Computed values

ZnGaSbTe (No. 156) / r2SCAN+rVV10 / mass that the first step gives off as Te 33.2 %